Simulation summary

We ran r2SCAN on the (110) surface of Nb2Co2GaSb [I-42d] (8.2 Å film) and found that its vacuum work function is 4.19 eV.
We ran MACE-MPA-0 (machine-learned potential) on Au2SeSO8 [P-4] and found that its ω<sub>max</sub>(Γ) of the simulation cell is 916.1 1/cm and its E<sub>mix</sub> (ref. AuSO<sub>4</sub> and AuSeO<sub>4</sub>, both I-4) is 0.337 meV per atom.
We ran PBEsol on a neutral La-on-Sc antisite (site 1 of 2) in LaLuSc2Se6 [P3m1] (30-atom cell) and found that its calculated widest DOS gap near the Fermi level E<sub>F</sub> is 0.780 eV and its calculated gap between the highest occupied and lowest unoccupied levels is 0.780 eV.
When the (100) surface of Hf5N4 [I4/m] (14.2 Å film) is calculated with HSE12, the calculated electronic band gap is 0.00 eV.
We ran TM on neutral F<sub>i</sub> in Ac1 Co1 Ir1 O6 [P312] (27-atom supercell) (remark: doubtful: the average over energy may be far from the value at the Fermi level itself, and can even change the other way) and found that its density of electronic states g(E) within roughly 0.4 eV on either side of the Fermi level is 0.579 states/eV per atom.
When neutral Li<sub>i</sub> in C5 Ge1 Si4 [C2] (40-atom supercell) is calculated with PBEsol, the calculated widest DOS gap near the Fermi level E<sub>F</sub> is 0.428 eV and the calculated gap between the highest occupied and lowest unoccupied levels is 0.000 eV.
We ran PBEsol on a (1 1 0)-oriented Nb3 Rh1 surface [Fm-3m] (4.5 Å thin film) and found that its surface formation energy is 2.36 J m-2.
When the (11-20) surface of ScMoC2 [P63/mmc] (7.8 Å film) is calculated with PET-MAD-S 1.6 (machine-learned potential), the surface formation energy is 2.95 J m-2.
We ran SevenNet-l3i5 (machine-learned potential) on As10 P2 Ru4 Y1 [P1] and found that its G<sub>H</sub> is 32.46 GPa, its polycrystalline Young's modulus (Hill) is 89.60 GPa, its ω<sub>max</sub>(Γ) of the simulation cell is 340.9 1/cm, its E<sub>mix</sub> (ref. YRu<sub>4</sub>P<sub>12</sub> and YRu<sub>4</sub>As<sub>12</sub>, both Im-3) is -4.832 meV per atom, its ν<sub>H</sub> is 0.380 and its speed of sound (longitudinal, polycrystalline) is 4.879 km s⁻¹.
We ran HSE06+D3 on a sheet of Al2 Te5 [C2/m] (3L) and found that its calculated direct band gap is 1.853 eV.
When a (0 1 0)-oriented Ru1 Ti3 surface [Cmcm] (17.7 Å thin film) is calculated with HSE06, the density of electronic states g(E) within roughly 0.2 eV on either side of the Fermi level is 0.605 states/eV per atom.
When a neutral Si vacancy (site 3 of 5) in SiGe [Imm2] (32-atom cell, Si-rich) is calculated with PBEsol, the ΔE<sub>f</sub> is 2.81 eV.